* monoclinic Pd5Te (C2/m): vdW-DF3-opt2 volume 16.1 Å³/atom